DFT results

wurtzite AlN [P63mc], Be on Al's site next to C on N's site, charge -1, spin 1/2, about C3v symmetry, nucleus: Al with 4 N at 1.88 to 1.90 Å, 4.32 Å from the atom with the most spin, mean of 6 alike
functional: DD-PBE0 on HSE06 geometries
quadrupole coupling eQVzz/h of ²⁷Al: 2.18 MHz
net spin on the atom (in its Voronoi cell): 0.002 electrons

alpha-aluminum oxide, Mo_Al, charge +2, spin 1/2, about C1 symmetry, nucleus: Al with 6 O at 1.80 to 2.06 Å, 2.89 Å from the atom with the most spin
functional: PBEsol on HSE06 geometries
quadrupole coupling eQVzz/h of ²⁷Al: -3.14 MHz
net spin on the atom (in its Voronoi cell): 0.006 electrons